formula  space group  case  functional  remark  result
Ta3V3Rh2  R32  -  PBEsol  -  enthalpy of formation -0.31 eV/atom
tetragonal BaSr3Ca2Tc2O12  P-4, #81  -  PBEsol  -  calculated energy band gap 0.00 eV
hexagonal Y3NiIn2Ga3  P-62m, #189  (10-10) surface plane, film 12.3 angstroms in thickness  HSE06  -  electronic density of states near the Fermi level (within about 0.2 eV) 0.428 states/eV per atom
hexagonal Hf4C2SbAs  P-6m2, #187  (11-20) surface plane, film 6.7 angstroms in thickness  PBEsol  -  calculated energy band gap 0.00 eV
MnCo4  I4/m  (110) surface, 11.6 Å film  PBEsol  doubtful  magnetic moment per atom 1.24 Bohr magnetons per atom
D019 trititanium aluminide  -  Rh on the Al site (Rh_Al), 1 out of 6  PBEsol  -  calculated energy of the lowest unoccupied state relative to the highest occupied state 0.000 eV
trigonal CsLaPbF6  P321, #150  -  PET-MAD-S 1.6 (machine-learned potential)  -  average volume per atom 17.3 Å³/atom
monoclinic PdAg2F5  C2/c, #15  (100) surface plane, film 10.0 angstroms in thickness  HISS  -  calculated energy band gap 0.00 eV
wurtzite-stannite Cu2CdSiS4  -  Ga on the Si site (Ga_Si), 1 out of 4  r2SCAN  -  energy of substitution 0.28 eV
tetragonal Ir3Rh2  I4/mmm, #139  -  r2SCAN  -  electronic density of states near the Fermi level (within about 0.2 eV) 1.027 states/eV per atom
trigonal Ca2Ni3CuSi2  P3m1, #156  -  r2SCAN  -  enthalpy of formation -0.50 eV/atom
monoclinic Sr3CaHf4O12  Pm, #6  Zr on the Hf site (Zr_Hf) (site 1 of 2), 1 out of 8  HSE06  -  calculated largest gap near EF 5.836 eV; calculated energy of the lowest unoccupied state relative to the highest occupied state 5.836 eV
rhombohedral Cu5Sn  R32, #155  -  LDA  -  electronic density of states near the Fermi level (within about 0.4 eV) 0.281 states/eV per atom
Mn3ZnF8  C222  -  HSE06  not the ground state  lattice parameter along the a axis 5.635 Å; cell parameter along the b axis 10.08 Å; c 6.259 Å
tetragonal In2AlTe4  I-42m, #121  -  r²SCAN+rVV10+SOC  -  electronic density of states near the Fermi level (within about 0.4 eV) 0.319 states/eV per atom
Pd5InGe  P4/mmm  Li substituting for Pd (12-fold site), 1 in 20  r²SCAN-L  -  electronic density of states near the Fermi level (within about 0.4 eV) 0.288 states/eV per atom